Simulation summary

CuInSiTe4 (I-4), Mn substituting for Cu, 1 in 5
functional: PBEsol+DMFT
largest persistent d-electron local moment in the paramagnet: 4.782 Bohr magnetons
instantaneous d-shell moment (maximum over sites): 4.807 Bohr magnetons

molybdenum(IV) selenide (Pa3̄)
functional: HSE
volume per atom: 20.6 A^3/atom